Ta3N5 [Cmcm], (001) surface, 10.2 Å film; optB88-vdW (remark: doubtful: it includes the strain energy of another functional's geometry); surface energy 1.88 J/m2
L11 NiCu(11$\bar{2}$0), 7.4 Å slab; optB88-vdW; surface energy 2.54 J/m2
trigonal Al$_2$NP(11$\bar{2}$0) [P3m1], 3.5 Å slab; DFT (PBE) (remark: doubtful); surface energy 0.37 J/m2
rutile TiO2 [P42/mnm], (001) surface, 7.4 Å film; SevenNet-0 (machine-learned potential); surface energy 1.43 J/m2; vs observed: TiO2 (rutile, P42/mnm): mean surface energy = 2.2 J/m² (calorimetry)
cubic molybdenum(1 1 1) [Im$\bar{3}$m], 4.6 Å slab; spline MEAM (force field); surface energy 3.23 J/m2; vs observed: Mo (Im-3m): mean surface energy = 1.96 J/m² (solid at melting point)
Mg2CdZn2Te5 [Imm2], (010) surface, 8.9 Å film; DFT (PBEsol); surface energy 0.32 J/m2
rhombohedral CdSiN$_2$(11$\bar{2}$0) [R3m], 7.8 Å slab; DFT (PBE) (remark: doubtful: it includes the strain energy of another functional's geometry); surface energy 0.21 J/m2
orthorhombic Li$_2$PdO$_2$(0 1 0) [Immm], 7.6 Å slab; revPBE (remark: doubtful: it includes the strain energy of another functional's geometry); surface energy 0.53 J/m2
rhombohedral MnAsO$_3$(11$\bar{2}$0) [R3m], 10.9 Å slab; DFT (PBEsol); surface energy 0.65 J/m2
tetragonal TiNbO$_4$(1 0 0) [I$\bar{4}$m2], 5.9 Å slab; BLYP (remark: doubtful: it includes the strain energy of another functional's geometry); surface energy 0.62 J/m2
hcp lanthanum(10$\bar{1}$0), 6.3 Å slab; DFT-LDA (remark: doubtful: it includes the strain energy of another functional's geometry); surface energy 0.89 J/m2
ferroelectric sodium nitrite(1 0 0), 7.1 Å slab; LAK (remark: doubtful: it includes the strain energy of another functional's geometry); surface energy 0.31 J/m2
monoclinic TiGe$_2$O$_6$(0 0 1) [C2], 17.6 Å slab; PBE+U (remark: doubtful: it includes the strain energy of another functional's geometry); surface energy 0.45 J/m2
zinc blende ZnTe(1 1 0), 17.3 Å slab; BLYP+U (remark: doubtful: it includes the strain energy of another functional's geometry); surface energy 0.14 J/m2; vs observed: surface energy = 0.56 J/m² ((110) face, fracture energy, fracture experiments)
B2 ruthenium aluminide(1 1 0), 10.5 Å slab; DFT-LDA; surface energy 2.63 J/m2
cubic nickel(II) oxide(0 0 1) [Fm$\bar{3}$m], 10.2 Å slab; rigid-ion Morse (force field) (remark: not the ground state); surface energy 1.11 J/m2
tetragonal gallium antimonide(1 1 0) [P4/mmm], 8.7 Å slab; PBEsol+D3(BJ) (remark: doubtful: it includes the strain energy of another functional's geometry); surface energy 0.80 J/m2
hcp Pb [P63/mmc], (0001) surface, 17.9 Å film; PET-OMat-S (machine-learned potential); surface energy 0.24 J/m2; vs observed: Pb (Fm-3m): mean surface energy = 0.56 J/m² (generally measured just below the melting point)
monoclinic Sn$_3$SeTe$_2$(0 1 0) [C2/m], 19.7 Å slab; TPSS (remark: doubtful: it includes the strain energy of another functional's geometry); surface energy 0.28 J/m2
zinc blende indium phosphide(1 1 0) [F$\bar{4}$3m], 12.5 Å slab; revPBE (remark: doubtful: it includes the strain energy of another functional's geometry); surface energy 0.50 J/m2; vs observed: surface energy = 0.86 J/m² ((110) face, fracture surface energy)
orthorhombic NbWMo(0 1 0) [Fmm2], 9.0 Å slab; DFT (PBE) (remark: doubtful: it includes the strain energy of another functional's geometry); surface energy 2.80 J/m2
tetragonal Ag$_2$CoSn(1 0 0) [P4/nmm], 8.2 Å slab; PET-OMat-S (machine-learned potential); surface energy 0.97 J/m2
trigonal HgCd$_2$S$_2$Se(11$\bar{2}$0) [P3m1], 8.4 Å slab; PBE+D3(BJ) (remark: doubtful: it includes the strain energy of another functional's geometry); surface energy 0.44 J/m2
TlVO3 [Pbcm], (010) surface, 16.4 Å film; DFT (PBEsol); surface energy 0.23 J/m2